Calculated properties

Crystal	System	Theory	Remark	Result
amorphous SiO2 with 4.1 OH per nm²	band of the antisymmetric C-H stretch of CH3 bonded to N (mixed with the symmetric C-H stretch of CH3 bonded to C; antisymmetric C-H stretch of CH2 bonded to C and N; the lower in wavenumber of 2 such; one mode per cell) at the reacting site after the step (O)2Hf(NEtMe)2* + H2O → (O)2Hf(NEtMe)(OH)* + HNEtMe (earlier: Hf(NEtMe)4 binds at O-H and loses NEtMe as HNEtMe, then the grafted group loses NEtMe as HNEtMe to another O-H), 1.5 nm² cell	DFT-PBEsol	not checked against measurements; one small patch, and a learned potential made the glass; the product may have lower forms; rough, from few k-points	sum of the two in-plane components of the infrared intensity per cell 2.3 km/mol
otherwise H-passivated (110) surface of Si	band of the As-H stretch of AsH2 bonded to Ge (one mode per cell) at the reacting site after the step AsH3(g) → AsH2* + H* (at two bonded surface atoms (bare Ge and bare Ge)), slab model with a cell area of 1.3 nm²	r²SCAN+rVV10	not checked against measurements; the product may have lower forms	IR band intensity per simulation cell (electric field along the surface normal) 0.0 km/mol
β-Si3N4(10-10) with 4.5 NH2 and 4.5 NH per nm²	band of the antisymmetric deformation of CH3 bonded to Si (6 modes per cell) at the reacting site after the step N-H* + SiMe3(NMe2) → N-SiMe3* + HNMe2, 1.3 nm² cell	r²SCAN+rVV10	not checked against measurements; the product may have lower forms	IR band intensity per simulation cell (electric field along the surface normal) 5.8 km/mol
a-InGaZnO4 surface at a coverage of 6.9 OH/nm²	band of the bend of OH bonded to Ga and In (the highest in wavenumber of 4 such; one mode per cell) at the reacting site before the step O-H* + MoO2Cl2 → O-MoO2Cl* + HCl, slab model with a cell area of 1.2 nm²	r²SCAN+rVV10	not checked against measurements; one small patch, and a learned potential made the glass	IR band intensity per simulation cell (electric field along the surface normal) 8.3 km/mol